Relaxed structures from a DFT study of CH adsorbed on Rh(211) precovered with 5.6 C per nm²

They can include metastable forms and reference structures, such as a clean host or a free molecule. Learned potentials proposed many of the starting structures, and made any amorphous part.

A slab (C7HRh72), relaxed in rev-vdW-DF2 with the first 36 atoms held:
80
Lattice="10.4379 0 0 -2.0876 10.227 0 0 0 25" pbc="T T F"
Rh 9.394 0.852 6
Rh 7.307 2.557 6
Rh 5.219 4.261 6
Rh 3.131 5.966 6
Rh 1.044 7.67 6
Rh -1.044 9.375 6
Rh 3.479 0 6.778
Rh 1.392 1.704 6.778
Rh -0.696 3.409 6.778
Rh 7.654 5.114 6.778
Rh 5.567 6.818 6.778
Rh 3.479 8.523 6.778
Rh 5.915 0.852 7.556
Rh 3.827 2.557 7.556
Rh 1.74 4.261 7.556
Rh -0.348 5.966 7.556
Rh 8.002 7.67 7.556
Rh 5.915 9.375 7.556
Rh 0 0 8.334
Rh 8.35 1.704 8.334
Rh 6.263 3.409 8.334
Rh 4.175 5.114 8.334
Rh 2.088 6.818 8.334
Rh 0 8.523 8.334
Rh 2.436 0.852 9.112
Rh 0.348 2.557 9.112
Rh 8.698 4.261 9.112
Rh 6.611 5.966 9.112
Rh 4.523 7.67 9.112
Rh 2.436 9.375 9.112
Rh 6.959 0 9.89
Rh 4.871 1.704 9.89
Rh 2.783 3.409 9.89
Rh 0.696 5.114 9.89
Rh -1.392 6.818 9.89
Rh 6.959 8.523 9.89
Rh 9.391 0.846 10.623
Rh 7.285 2.529 10.646
Rh 5.215 4.256 10.623
Rh 3.117 5.941 10.632
Rh 1.033 7.671 10.621
Rh -1.049 9.367 10.629
Rh 1.382 1.688 11.418
Rh 9.733 3.392 11.414
Rh 7.637 5.085 11.435
Rh 5.551 6.785 11.397
Rh 3.453 8.511 11.43
Rh 1.36 10.206 11.423
Rh 5.877 0.841 12.182
Rh 3.796 2.55 12.194
Rh 1.737 4.242 12.171
Rh -0.361 5.907 12.193
Rh 7.96 7.624 12.183
Rh 5.869 9.348 12.189
Rh 8.331 1.781 13.022
Rh 6.305 3.412 13.024
Rh 4.167 5.207 13.036
Rh 2.147 6.809 13.011
Rh 0.026 0.051 13.062
Rh 0.039 8.526 13.099
Rh 2.474 0.889 13.824
Rh 0.364 2.601 13.783
Rh 2.421 9.392 13.822
C 8.607 0.064 13.909
C 4.535 3.463 13.902
Rh 8.726 4.206 13.863
Rh 6.541 6 13.863
C 0.445 6.67 13.935
Rh 4.502 7.653 13.858
C 8.635 8.476 13.9
Rh 4.834 1.701 14.633
Rh 0.916 4.967 14.628
Rh 6.799 0.076 14.655
C 1.999 2.487 14.77
Rh 6.892 8.56 14.756
Rh -1.307 6.824 14.876
C 7.867 5.394 15.045
Rh 3.152 3.853 15.239
C 3.634 8.736 15.25
H 3.378 8.397 16.267

A slab (C7HRh72), relaxed in rev-vdW-DF2 with the first 36 atoms held:
80
Lattice="10.4379 0 0 -2.0876 10.227 0 0 0 25" pbc="T T F"
Rh 9.394 0.852 6
Rh 7.307 2.557 6
Rh 5.219 4.261 6
Rh 3.131 5.966 6
Rh 1.044 7.67 6
Rh -1.044 9.375 6
Rh 3.479 0 6.778
Rh 1.392 1.704 6.778
Rh -0.696 3.409 6.778
Rh 7.654 5.114 6.778
Rh 5.567 6.818 6.778
Rh 3.479 8.523 6.778
Rh 5.915 0.852 7.556
Rh 3.827 2.557 7.556
Rh 1.74 4.261 7.556
Rh -0.348 5.966 7.556
Rh 8.002 7.67 7.556
Rh 5.915 9.375 7.556
Rh 0 0 8.334
Rh 8.35 1.704 8.334
Rh 6.263 3.409 8.334
Rh 4.175 5.114 8.334
Rh 2.088 6.818 8.334
Rh 0 8.523 8.334
Rh 2.436 0.852 9.112
Rh 0.348 2.557 9.112
Rh 8.698 4.261 9.112
Rh 6.611 5.966 9.112
Rh 4.523 7.67 9.112
Rh 2.436 9.375 9.112
Rh 6.959 0 9.89
Rh 4.871 1.704 9.89
Rh 2.783 3.409 9.89
Rh 0.696 5.114 9.89
Rh -1.392 6.818 9.89
Rh 6.959 8.523 9.89
Rh 9.377 0.823 10.638
Rh 7.3 2.555 10.62
Rh 5.215 4.258 10.623
Rh 3.128 5.957 10.62
Rh 1.025 7.641 10.645
Rh -1.04 9.379 10.616
Rh 1.384 1.681 11.392
Rh 9.714 3.393 11.429
Rh 7.632 5.093 11.424
Rh 5.559 6.797 11.429
Rh 3.475 8.505 11.407
Rh 1.381 10.211 11.424
Rh 5.899 0.802 12.19
Rh 3.784 2.517 12.181
Rh 1.692 4.24 12.197
Rh -0.384 5.954 12.201
Rh 7.992 7.658 12.165
Rh 5.913 9.345 12.194
Rh 0.008 0.093 13.031
Rh 8.408 1.678 13.03
Rh 2.07 6.89 13.041
Rh 0.056 8.527 13.009
Rh 6.297 3.41 13.089
Rh 4.186 5.17 13.07
Rh 4.504 7.712 13.704
Rh 8.709 4.237 13.829
Rh 6.587 5.916 13.8
Rh 2.375 0.884 13.86
C 6.701 1.582 13.931
Rh 0.339 2.527 13.852
C 4.444 3.366 13.899
C 2.326 5.175 13.936
C -1.68 8.6 13.87
Rh 2.435 9.321 13.875
Rh 0.538 5.162 14.699
Rh 9.038 6.826 14.708
Rh 6.914 8.531 14.665
Rh 4.923 10.072 14.658
Rh 2.711 3.44 14.771
Rh 4.933 1.72 14.875
C 3.678 0.282 15.071
C -0.525 3.579 15.26
C 7.236 6.76 15.338
H 9.634 3.227 16.267

A slab (C7HRh72), relaxed in rev-vdW-DF2 with the first 36 atoms held:
80
Lattice="10.4379 0 0 -2.0876 10.227 0 0 0 25" pbc="T T F"
Rh 9.394 0.852 6
Rh 7.307 2.557 6
Rh 5.219 4.261 6
Rh 3.131 5.966 6
Rh 1.044 7.67 6
Rh -1.044 9.375 6
Rh 3.479 0 6.778
Rh 1.392 1.704 6.778
Rh -0.696 3.409 6.778
Rh 7.654 5.114 6.778
Rh 5.567 6.818 6.778
Rh 3.479 8.523 6.778
Rh 5.915 0.852 7.556
Rh 3.827 2.557 7.556
Rh 1.74 4.261 7.556
Rh -0.348 5.966 7.556
Rh 8.002 7.67 7.556
Rh 5.915 9.375 7.556
Rh 0 0 8.334
Rh 8.35 1.704 8.334
Rh 6.263 3.409 8.334
Rh 4.175 5.114 8.334
Rh 2.088 6.818 8.334
Rh 0 8.523 8.334
Rh 2.436 0.852 9.112
Rh 0.348 2.557 9.112
Rh 8.698 4.261 9.112
Rh 6.611 5.966 9.112
Rh 4.523 7.67 9.112
Rh 2.436 9.375 9.112
Rh 6.959 0 9.89
Rh 4.871 1.704 9.89
Rh 2.783 3.409 9.89
Rh 0.696 5.114 9.89
Rh -1.392 6.818 9.89
Rh 6.959 8.523 9.89
Rh 9.369 0.827 10.637
Rh 7.3 2.552 10.623
Rh 5.205 4.238 10.639
Rh 3.12 5.963 10.624
Rh 1.039 7.66 10.63
Rh -1.047 9.37 10.625
Rh 1.384 1.687 11.414
Rh 9.72 3.387 11.432
Rh 7.644 5.085 11.42
Rh 5.542 6.805 11.423
Rh 3.457 8.502 11.426
Rh 1.379 10.205 11.423
Rh 5.884 0.84 12.195
Rh 3.826 2.539 12.174
Rh 1.734 4.202 12.195
Rh -0.382 5.92 12.207
Rh 7.943 7.651 12.163
Rh 5.886 9.357 12.184
Rh 10.4 0.112 13.022
Rh 8.384 1.711 13.02
Rh 6.253 3.476 13.049
Rh 4.258 5.121 13.036
Rh 2.124 6.811 13.099
Rh 0.015 8.559 13.072
Rh 4.505 7.711 13.708
Rh 2.456 0.892 13.783
Rh 2.467 9.413 13.828
C 6.621 1.718 13.905
Rh 0.392 2.511 13.866
Rh 8.656 4.273 13.871
C 2.534 4.949 13.942
Rh 6.564 5.922 13.874
C 0.339 6.769 13.929
C 8.571 8.643 13.851
Rh 3.027 3.254 14.629
Rh 4.877 10.142 14.604
Rh 8.912 6.91 14.712
Rh 6.814 8.491 14.73
C 4.083 0.774 14.778
Rh 0.775 5.105 14.881
C -0.488 3.66 15.07
Rh 5.263 2.109 15.255
C 7.066 6.704 15.584
H 6.745 6.385 16.588

A slab (C7HRh72), relaxed in rev-vdW-DF2 with the first 36 atoms held:
80
Lattice="10.4379 0 0 -2.0876 10.227 0 0 0 25" pbc="T T F"
Rh 9.394 0.852 6
Rh 7.307 2.557 6
Rh 5.219 4.261 6
Rh 3.131 5.966 6
Rh 1.044 7.67 6
Rh -1.044 9.375 6
Rh 3.479 0 6.778
Rh 1.392 1.704 6.778
Rh -0.696 3.409 6.778
Rh 7.654 5.114 6.778
Rh 5.567 6.818 6.778
Rh 3.479 8.523 6.778
Rh 5.915 0.852 7.556
Rh 3.827 2.557 7.556
Rh 1.74 4.261 7.556
Rh -0.348 5.966 7.556
Rh 8.002 7.67 7.556
Rh 5.915 9.375 7.556
Rh 0 0 8.334
Rh 8.35 1.704 8.334
Rh 6.263 3.409 8.334
Rh 4.175 5.114 8.334
Rh 2.088 6.818 8.334
Rh 0 8.523 8.334
Rh 2.436 0.852 9.112
Rh 0.348 2.557 9.112
Rh 8.698 4.261 9.112
Rh 6.611 5.966 9.112
Rh 4.523 7.67 9.112
Rh 2.436 9.375 9.112
Rh 6.959 0 9.89
Rh 4.871 1.704 9.89
Rh 2.783 3.409 9.89
Rh 0.696 5.114 9.89
Rh -1.392 6.818 9.89
Rh 6.959 8.523 9.89
Rh 9.389 0.845 10.623
Rh 7.301 2.548 10.621
Rh 5.196 4.236 10.635
Rh 3.133 5.97 10.617
Rh 1.029 7.642 10.643
Rh -1.052 9.368 10.621
Rh 1.375 1.681 11.43
Rh 9.728 3.384 11.431
Rh 7.653 5.095 11.406
Rh 5.551 6.807 11.422
Rh 3.474 8.504 11.416
Rh 1.365 10.211 11.418
Rh 5.853 0.838 12.172
Rh 3.797 2.535 12.204
Rh 1.728 4.24 12.168
Rh -0.345 5.938 12.203
Rh 7.994 7.615 12.19
Rh 5.879 9.335 12.204
Rh 6.229 3.514 13.032
Rh 4.226 5.118 13.007
Rh 2.098 6.886 13.043
Rh 8.343 1.744 13.082
Rh 0.087 8.514 13.052
Rh -2.051 10.216 13.088
Rh 2.446 0.853 13.701
Rh 8.688 4.295 13.704
Rh 0.307 2.498 13.801
C 6.45 1.822 13.884
C 2.499 5.159 13.88
Rh 6.626 5.918 13.88
Rh 4.489 7.678 13.87
C -1.645 8.38 13.93
Rh 2.397 9.323 13.875
C 6.595 10.187 13.924
Rh 6.824 0.079 14.723
Rh 2.81 3.351 14.697
Rh 0.674 5.082 14.681
Rh -1.317 6.655 14.663
Rh 4.724 1.637 14.774
Rh 7.015 8.519 14.868
C 5.761 7.07 15.098
C 1.004 3.299 15.332
C 2.902 10.068 15.603
H 2.582 9.722 16.599

A slab (C7HRh72), relaxed in rev-vdW-DF2 with the first 36 atoms held:
80
Lattice="10.4379 0 0 -2.0876 10.227 0 0 0 25" pbc="T T F"
Rh 9.394 0.852 6
Rh 7.307 2.557 6
Rh 5.219 4.261 6
Rh 3.131 5.966 6
Rh 1.044 7.67 6
Rh -1.044 9.375 6
Rh 3.479 0 6.778
Rh 1.392 1.704 6.778
Rh -0.696 3.409 6.778
Rh 7.654 5.114 6.778
Rh 5.567 6.818 6.778
Rh 3.479 8.523 6.778
Rh 5.915 0.852 7.556
Rh 3.827 2.557 7.556
Rh 1.74 4.261 7.556
Rh -0.348 5.966 7.556
Rh 8.002 7.67 7.556
Rh 5.915 9.375 7.556
Rh 0 0 8.334
Rh 8.35 1.704 8.334
Rh 6.263 3.409 8.334
Rh 4.175 5.114 8.334
Rh 2.088 6.818 8.334
Rh 0 8.523 8.334
Rh 2.436 0.852 9.112
Rh 0.348 2.557 9.112
Rh 8.698 4.261 9.112
Rh 6.611 5.966 9.112
Rh 4.523 7.67 9.112
Rh 2.436 9.375 9.112
Rh 6.959 0 9.89
Rh 4.871 1.704 9.89
Rh 2.783 3.409 9.89
Rh 0.696 5.114 9.89
Rh -1.392 6.818 9.89
Rh 6.959 8.523 9.89
Rh 9.39 0.843 10.625
Rh 7.284 2.535 10.641
Rh 5.218 4.259 10.623
Rh 3.117 5.944 10.637
Rh 1.035 7.668 10.621
Rh -1.048 9.365 10.63
Rh 1.379 1.684 11.419
Rh 9.73 3.379 11.41
Rh 7.64 5.086 11.436
Rh 3.45 8.518 11.395
Rh 1.367 10.209 11.426
Rh 5.554 6.792 11.45
Rh 5.885 0.845 12.178
Rh 3.795 2.546 12.19
Rh 1.734 4.245 12.168
Rh -0.346 5.906 12.19
Rh 7.97 7.612 12.201
Rh 5.859 9.354 12.177
Rh 8.319 1.801 13.024
Rh 6.298 3.43 13.021
Rh 4.159 5.164 13.028
Rh 2.191 6.826 13.027
Rh 0.011 0.037 13.073
Rh 0.051 8.52 13.091
Rh 2.454 9.399 13.703
Rh 2.464 0.882 13.821
Rh 0.368 2.598 13.778
C 8.586 0.108 13.904
C 4.531 3.44 13.904
Rh 8.743 4.204 13.856
C 0.473 6.667 13.93
Rh 4.466 7.685 13.879
C 8.694 8.479 13.909
Rh 6.552 5.961 14.057
Rh 6.802 0.061 14.614
Rh 4.847 1.642 14.601
Rh 0.941 4.966 14.63
Rh 6.893 8.563 14.726
C 1.99 2.466 14.778
Rh -1.281 6.8 14.866
C 7.987 5.302 15.136
Rh 3.164 3.806 15.255
C 5.605 7.164 15.353
H 5.332 6.882 16.383

A slab (C6Rh72), relaxed in rev-vdW-DF2 with the first 36 atoms held:
78
Lattice="10.4379 0 0 -2.0876 10.227 0 0 0 25" pbc="T T F"
Rh 9.394 0.852 6
Rh 7.307 2.557 6
Rh 5.219 4.261 6
Rh 3.131 5.966 6
Rh 1.044 7.67 6
Rh -1.044 9.375 6
Rh 3.479 0 6.778
Rh 1.392 1.704 6.778
Rh -0.696 3.409 6.778
Rh 7.654 5.114 6.778
Rh 5.567 6.818 6.778
Rh 3.479 8.523 6.778
Rh 5.915 0.852 7.556
Rh 3.827 2.557 7.556
Rh 1.74 4.261 7.556
Rh -0.348 5.966 7.556
Rh 8.002 7.67 7.556
Rh 5.915 9.375 7.556
Rh 0 0 8.334
Rh 8.35 1.704 8.334
Rh 6.263 3.409 8.334
Rh 4.175 5.114 8.334
Rh 2.088 6.818 8.334
Rh 0 8.523 8.334
Rh 2.436 0.852 9.112
Rh 0.348 2.557 9.112
Rh 8.698 4.261 9.112
Rh 6.611 5.966 9.112
Rh 4.523 7.67 9.112
Rh 2.436 9.375 9.112
Rh 6.959 0 9.89
Rh 4.871 1.704 9.89
Rh 2.783 3.409 9.89
Rh 0.696 5.114 9.89
Rh -1.392 6.818 9.89
Rh 6.959 8.523 9.89
Rh 9.373 0.824 10.64
Rh 7.296 2.55 10.62
Rh 5.214 4.258 10.621
Rh 3.126 5.956 10.62
Rh 1.022 7.64 10.639
Rh -1.042 9.378 10.613
Rh 1.374 1.684 11.418
Rh 9.715 3.39 11.411
Rh 7.634 5.094 11.424
Rh 5.555 6.799 11.424
Rh 3.465 8.495 11.415
Rh 1.38 10.211 11.423
Rh 5.906 0.799 12.195
Rh 3.786 2.514 12.18
Rh 1.693 4.24 12.175
Rh -0.379 5.952 12.201
Rh 7.989 7.656 12.166
Rh 5.913 9.348 12.199
Rh 0.001 0.069 13.035
Rh 8.426 1.701 13.048
Rh 0.051 8.525 13.005
Rh 6.281 3.406 13.089
Rh 4.172 5.165 13.073
Rh 2.057 6.894 13.058
Rh 8.716 4.246 13.698
Rh 4.509 7.707 13.706
Rh 0.349 2.542 13.761
Rh 6.572 5.908 13.797
Rh 2.375 0.871 13.868
C 6.701 1.588 13.939
C 4.425 3.368 13.904
C 2.282 5.154 13.905
C -1.679 8.577 13.878
Rh 2.437 9.322 13.88
Rh 0.521 5.074 14.655
Rh 9.053 6.767 14.685
Rh 6.927 8.505 14.676
Rh 4.935 10.075 14.652
Rh 2.676 3.416 14.764
Rh 4.918 1.715 14.867
C 3.67 0.266 15.081
C 7.25 6.724 15.33
